According to HSE06, TaCuRb2Se4 (space group Fddd) has a computed least direct gap of 2.71 eV.
According to r2SCAN+rVV10, Sn2ZnK2Se6 (space group P4/ncc) has a formation energy of -0.86 eV per atom.
At the r²SCAN level, CoTa4Ge (space group I422) shows a largest atomic moment of 0.95 μB, a magnetisation of 0.00 T, a size of the spin polarisation at Fermi level of 0.0 % and a lead of parallel spins over the best other order of -36 meV per magnetic atom.
According to r2SCAN with independent particles and HSE06's gap, where absorption reaches 1 per μm, BeCaSrN2 (space group P4/mmm) has a photon energy at which absorption reaches 1 per μm of 2.68 eV.
According to r²SCAN, Ba2Na2O3 (space group I2_13) has a computed band gap of 2.34 eV.
According to r2SCAN+rVV10, Rb3As (space group P6_3/mmc) has a volume of 41.7 Å³ per atom.
According to HSE06, Ba2B3S6Cl (space group P-6) has a magnetic moment of 0.00 μB per atom.
According to r2SCAN+rVV10, LiBe2F5 (space group Ccc2) has a volume of 17.3 Å³ per atom.
According to r²SCAN, ErSc3O6 (space group P-1) (no spin) has a volume of 12.5 Å³ per atom.
At the HSE06 level, Zn2Cs2AsP (space group P-6m2) shows a computed band gap of 0.97 eV.
According to PBEsol, harmonic, Rb2ZrPdAs2 (space group P42/nmc) has a lowest optical phonon at Γ (negative if imaginary) by PBEsol of 20 cm⁻¹, a highest phonon at Γ without the LO shift by PBEsol of 237 cm⁻¹, a lowest phonon among the waves that double the cell (negative if imaginary) by PBEsol of 13 cm⁻¹, a most imaginary phonon (negative, or 0 if there is none) by PBEsol of 0 cm⁻¹, a top of the phonon spectrum by PBEsol of 241 cm⁻¹ and a mean phonon frequency by PBEsol of 122 cm⁻¹.
According to r2SCAN, from the optical spectrum, Zr2HfSb3 (space group Cmcm) has a plasma energy of the free electrons of 2.13 eV.